Calculated properties

compound; space group; case; theory; remark; result
Na3Cl2I; P-3m1; -; HSE06 hybrid DFT; -; calculated bandgap 4.02 eV
(1 0 0)-oriented LiC surface; Immm; film thickness 10.9 Å; PET-OMAD-S (machine-learned potential); -; E_surf 0.55 J/m²
MnSe; R-3m; iron substituting for manganese, 1 out of 14; DFT (PBEsol); doubtful: it includes the strain energy of another functional's geometry; substitution energy E_sub 1.11 eV
La3TiAl2O9; P-3m1; -; DFT (PBE); -; calculated bandgap 0.00 eV